Calculated properties

| Compound | Symmetry | System | Theory | Remark | Result |
|---|---|---|---|---|---|
| Nb2WVS8 | Pmm2 | neutral Nb vacancy (site 2 of 2), 24-atom cell | r2SCAN+D3(BJ) | doubtful: the cell, or its vacuum, may be too small for this result | avg. 1NN radial relaxation around the defect (+ outward, − inward) 0.098 Å; displacement d$_{max}$ of the most displaced host atom 0.670 Å |
| MnGa$_4$Al | I4/mcm, No. 140 | neutral aluminum antisite on the manganese site (AlMn), supercell of 24 atoms | DFT (PBEsol) | - | avg. 1NN radial relaxation around the defect (+ outward, − inward) 0.139 Å; displacement d$_{max}$ of the most displaced host atom 0.160 Å |
| Zn$_2$HfO$_4$ | Imma, No. 74 | neutral vacant oxygen site (VO) (next to 2 Hf and 2 Zn), supercell of 28 atoms | r2SCAN meta-GGA | - | avg. 1NN radial relaxation around the defect (+ outward, − inward) -0.195 Å; displacement d$_{max}$ of the most displaced host atom 1.073 Å |
| TaMnPt2 | P4/mmm | neutral Pt-on-Mn antisite, 32-atom cell | r2SCAN meta-GGA | - | avg. 1NN radial relaxation around the defect (+ outward, − inward) 0.027 Å; displacement d$_{max}$ of the most displaced host atom 0.030 Å |
| Co$_2$Pd$_3$ | R$\bar{3}$m, No. 166 | neutral vacant palladium site (VPd) (next to 3 Co and 9 Pd), supercell of 35 atoms | r2SCAN meta-GGA | - | avg. 1NN radial relaxation around the defect (+ outward, − inward) -0.043 Å |
| Sr$_6$IrRh | Amm2, No. 38 | neutral vacant strontium site (VSr) (site 1 of 4), supercell of 24 atoms | r2SCAN meta-GGA | - | avg. 1NN radial relaxation around the defect (+ outward, − inward) 0.325 Å; displacement d$_{max}$ of the most displaced host atom 0.354 Å |
| In$_4$GaAl$_3$N$_8$ | Pm, No. 6 | neutral vacant indium site (VIn) (site 3 of 4), supercell of 32 atoms | r2SCAN meta-GGA | - | avg. 1NN radial relaxation around the defect (+ outward, − inward) 0.106 Å; displacement d$_{max}$ of the most displaced host atom 0.197 Å |
| MgLa$_9$Sn$_2$ | P4/mmm, No. 123 | neutral magnesium antisite on the lanthanum site (MgLa) (site 2 of 4), supercell of 24 atoms | r2SCAN meta-GGA | - | avg. 1NN radial relaxation around the defect (+ outward, − inward) -0.029 Å; displacement d$_{max}$ of the most displaced host atom 0.105 Å |
| BaTa$_5$O$_8$ | P4/m, No. 83 | neutral vacant tantalum site (VTa) (4-fold site), supercell of 28 atoms | r2SCAN meta-GGA | - | avg. 1NN radial relaxation around the defect (+ outward, − inward) -0.013 Å; displacement d$_{max}$ of the most displaced host atom 0.087 Å |
| Ti$_3$ZnN | Pm$\bar{3}$m, No. 221 | neutral titanium antisite on the zinc site (TiZn), supercell of 35 atoms | r2SCAN meta-GGA | - | avg. 1NN radial relaxation around the defect (+ outward, − inward) -0.010 Å; displacement d$_{max}$ of the most displaced host atom 0.026 Å |
| MgZnO$_2$ | P6$_3$mc, No. 186 | neutral vacant oxygen site (VO) (next to 3 Mg and 1 Zn), supercell of 32 atoms | r2SCAN meta-GGA | - | avg. 1NN radial relaxation around the defect (+ outward, − inward) -0.066 Å; displacement d$_{max}$ of the most displaced host atom 0.280 Å |
| Li$_2$BaTiO$_4$ | I$\bar{4}$2m, No. 121 | neutral vacant titanium site (VTi), supercell of 32 atoms | DFT (PBEsol) | - | avg. 1NN radial relaxation around the defect (+ outward, − inward) 0.536 Å; displacement d$_{max}$ of the most displaced host atom 0.567 Å |